Simulation summary

r2SCAN+D3(BJ) predicts that trigonal PtTe4Ti (P-3m1, #164) has a cell length a of 3.931 Å and a c lattice constant of 11.88 Å. r2SCAN meta-GGA gives tetragonal CrPt6Y (P4/mmm, #123) a cell length a of 3.995 Å and a c lattice constant of 8.045 Å. r2SCAN+D3(BJ) gives ScSb3Se4Te2 (Cm) a cell length a of 19.73 Å, a b of 4.046 Å, a c lattice constant of 7.098 Å, a density of 5.788 g/cm³, a mean nearest-neighbour (NN) spacing of 2.798 Å and a ∠(a, c) of the conventional cell of 96.50 degrees. r2SCAN meta-GGA gives the point defect Nb(Ta) (site 2 of 2) in trigonal CTaW (P-3m1, #164) (doped with 6.25% niobium) a cell length a of 3.084 Å, a c lattice constant of 19.14 Å, an average bond length at the dopant site (3 nearest neighbors) of 2.188 Å and a volume change per atom of 0.069 %. r2SCAN meta-GGA predicts that ScNi3B2 (Imma) has a cell length a of 6.081 Å, a b of 8.348 Å and a c lattice constant of 4.797 Å. HSE06 hybrid DFT predicts that the point defect P(O) (4-fold site) in monoclinic Al2F2K2O3 (C2/m, #12) (substituted fraction x = 1/12) has a cell length a of 11.54 Å, a b of 8.380 Å, a c lattice constant of 6.264 Å, an average bond length at the dopant site (2 nearest neighbors) of 2.300 Å and a volume change per atom of 6.502 %. r2SCAN meta-GGA predicts that the point defect Se(O) (3-fold site) in benitoite-type BaO9Si4 (substituted fraction x = 1/18) has a cell length a of 6.619 Å, a c lattice constant of 9.552 Å, an average bond length at the dopant site (2 nearest neighbors) of 2.382 Å and a volume change per atom of 5.620 %. GGA-PBEsol predicts that tetragonal Ce2CuO4 (I4/mmm, #139) has a cell length a of 3.923 Å, a c lattice constant of 11.74 Å, a density of 7.497 g/cm³, a mean nearest-neighbour (NN) spacing of 2.171 Å and a mean interatomic distance between cerium and its 4 nearest neighbouring atoms of 2.328 Å. r2SCAN meta-GGA predicts that cubic AsTi (P213, #198) has a cell length a of 5.038 Å, a density of 6.377 g/cm³, a mean nearest-neighbour (NN) spacing of 2.630 Å and a minimum distance between any two atoms of 2.630 Å. r2SCAN meta-GGA predicts that the point defect C(N) in rhombohedral N3Nb2Zr (R32, #155) (doped with 16.7% carbon) has a cell length a of 5.295 Å, a c lattice constant of 16.57 Å, an average bond length at the dopant site (6 nearest neighbors) of 2.235 Å and a volume change per atom of 0.922 %. GGA-PBEsol predicts that the point defect Ca(La) (next to 4 Fe and 10 Sn) in monoclinic Fe2La3Sn7 (P2/m, #10) (substituted fraction x = 1/6) has a cell length a of 4.626 Å, a b of 4.611 Å, a c lattice constant of 13.79 Å, an average bond length at the dopant site (14 nearest neighbors) of 3.497 Å and a volume change per atom of -0.149 %. r2SCAN meta-GGA gives the point defect Ta(Ca) in hexagonal CaCu2Zn3 (P6/mmm, #191) (substituted fraction x = 1/6) a cell length a of 5.123 Å, a c lattice constant of 4.120 Å, an average bond length at the dopant site (18 nearest neighbors) of 3.089 Å and a volume change per atom of -2.721 %. GGA-PBEsol gives the point defect F(O) (next to 2 Zr) in pyrochlore Gd2O7Zr2 (substituted fraction x = 1/28) a cell length a of 10.50 Å, an average bond length at the dopant site (2 nearest neighbors) of 2.172 Å and a volume change per atom of -0.114 %. r2SCAN meta-GGA predicts that Pb substituting for Cu in Cu2CdGeS2Se2 (C2) (1 in 8) has a cell length a of 12.41 Å, a b of 5.710 Å, a c lattice constant of 5.645 Å, an average bond length at the dopant site (4 nearest neighbors) of 2.836 Å and a volume change per atom of 4.635 %. GGA-PBEsol gives monoclinic F5H2K2MnO (P21/m, #11) (remark: not the ground state) a cell length a of 5.881 Å, a b of 8.146 Å and a c lattice constant of 6.356 Å. r2SCAN meta-GGA gives the point defect Ag(Au) in NiAs-type AuSn (doped with 12.5% silver) a cell length a of 4.360 Å, a c lattice constant of 5.604 Å, an average bond length at the dopant site (8 nearest neighbors) of 2.874 Å and a volume change per atom of 0.093 %. HSE06 hybrid DFT predicts that Bi substituting for S (site 1 of 3) in Cs2Ag2ZrS3Se (P1) (1 in 12) has a cell length a of 6.274 Å, a b of 6.284 Å, a c lattice constant of 7.836 Å, an average bond length at the dopant site (3 nearest neighbors) of 2.870 Å and a volume change per atom of 2.013 %. r2SCAN meta-GGA gives the point defect Li(Zn) (site 3 of 3) in monoclinic MgS3TeZn3 (Pm, #6) (doped with 16.7% lithium) a cell length a of 6.655 Å, a b of 3.787 Å, a c lattice constant of 7.058 Å, an average bond length at the dopant site (4 nearest neighbors) of 2.516 Å and a volume change per atom of -1.187 %. r2SCAN meta-GGA gives the point defect Bi(Te) in trigonal HgSe3TeZn3 (P3m1, #156) (substituted fraction x = 1/4) a cell length a of 4.111 Å, a c lattice constant of 14.02 Å, an average bond length at the dopant site (4 nearest neighbors) of 2.767 Å and a volume change per atom of -0.193 %. r2SCAN meta-GGA predicts that the point defect Nb(Zr) (8-fold site) in hexagonal MnSb3Zr5 (P63/mcm, #193) (substituted fraction x = 1/20) has a cell length a of 8.650 Å, a c lattice constant of 5.822 Å, an average bond length at the dopant site (8 nearest neighbors) of 3.003 Å and a volume change per atom of -0.713 %. r2SCAN meta-GGA gives the point defect Pd(Au) (site 2 of 2) in monoclinic Au (C2/m, #12) (substituted fraction x = 1/27) a cell length a of 5.016 Å, a b of 2.891 Å, a c lattice constant of 7.410 Å, an average bond length at the dopant site (12 nearest neighbors) of 2.892 Å and a volume change per atom of -0.644 %. GGA-PBEsol gives a (100) film of K2MgGeSe4 (about 12 Å thick (on the ordered crystal's own axes)) a cell length a of 6.643 Å, a b of 7.936 Å, a mean nearest-neighbour (NN) spacing of 2.638 Å and a height difference Δz between the highest and lowest atoms of 10.59 Å. r2SCAN meta-GGA predicts that the point defect S(O) in monoclinic AuOP2Y2 (C2/m, #12) (substituted fraction x = 1/6) has a cell length a of 14.97 Å, a b of 4.175 Å, a c lattice constant of 9.691 Å, an average bond length at the dopant site (4 nearest neighbors) of 2.595 Å and a volume change per atom of 2.134 %. r2SCAN meta-GGA predicts that a vanadium dopant on a Mo site (next to 4 Nb and 4 W) in trigonal Mo4Nb3W2 (P-3m1, #164) (substituted fraction x = 1/16) has a cell length a of 4.510 Å, a c lattice constant of 8.321 Å, an average bond length at the dopant site (8 nearest neighbors) of 2.743 Å and a volume change per atom of -0.397 %.